K2YCuI6 (Fm-3m); PBEsol; a 11.54 Å; crystal density 4.292 g/cc; mean nearest-neighbor separation 3.068 Å
Cs3CuO (P63/mmc), -0.5% uniaxial strain along [1-100]; PBEsol; V/N 36.4 Å³ per atom
Ga2AlSbAs2 (Imm2); PBE (remark: doubtful: the gap is so narrow that the bands may be inverted); CBM effective mass 0.02 m0
MnFe2 (C2/m), -1.5% uniaxial strain along [100]; PBEsol (remark: doubtful); largest Mn–ligand distance in the first coordination shell 2.450 Å; avg. transverse strain εT 0.286 %
Mg5ZnSe6 (Cmmm); LDA (remark: doubtful); CBM effective mass 0.18 m0
SnPt2S2Te3Se, 2D sheet, +2.4% uniaxial strain along a shortest lattice vector, other dimensions held; PET-MAD-S 1.6 (machine-learned potential); total energy per atom referenced to zero strain 4.993 meV/atom; uniaxial stress as force per unit width (positive for tension) 1.565 N/m
MoSe2, 2D sheet, -0.5% uniaxial strain along a shortest lattice vector; PBEsol; conduction band minimum below the vacuum level 3.75 eV
KF (Fm-3m); PBE+D4; Hill shear modulus 17.28 GPa; Young's modulus (Voigt–Reuss–Hill average) 43.71 GPa; stiffness matrix element C11 65.48 GPa; stiffness matrix element C12 13.75 GPa; stiffness matrix element C44 13.12 GPa; vs lab value: shear modulus = 16 GPa, Young's modulus = 42.58 GPa (NaCl structure, polycrystal, 298 K, Voigt-Reuss-Hill average of single-crystal constants, from single-crystal elastic constants), C11 = 65.6 GPa (single crystal, 300 K), C12 = 14.6 GPa (NaCl type, single crystal, 298 K), C44 = 12.5 GPa (rocksalt)
ScNi3 (Pm-3m), on the lattice of ScPt3; PET-OMat-S (machine-learned potential); Hill shear modulus 33.33 GPa; Young's modulus (Voigt–Reuss–Hill average) 75.63 GPa; stiffness matrix element C11 68.11 GPa; stiffness matrix element C12 17.69 GPa; stiffness matrix element C44 40.18 GPa; Poisson's ratio (Voigt–Reuss–Hill average) 0.135
BaAl2ZrO6 (P21/m); HSE06@PBE; theoretical direct gap Eg,dir 4.402 eV
CdSnTe2 (Cmmm), +3% shear strain between [010] and [001]; LDA; total energy per atom referenced to zero strain 1.345 meV/atom; shear component of the stress tensor 0.510 GPa
AlIr (R-3m); LDA; V/N 13.7 Å³ per atom